DFT results

We ran LAK on r2SCAN geometries on an O atom (bonded to 2 In and 2 Zn; 2.95 Å from the defect) at interstitial H (charge -1; as a hydroxyl; nearest metals Zn at 2.4 Å, Ga at 2.4 Å, Zn at 2.7 Å, In at 3.1 Å and In at 3.3 Å) in am-InGaZnO₄ (remark: such values missed their lab check; a learned potential made the glass; metals trap two of the electrons, and in HSE06 such forms are almost never as stable as charge +1; includes a lasting rearrangement of the glass) and found that its quadrupole coupling C_Q of ¹⁷O is -2.65 MHz.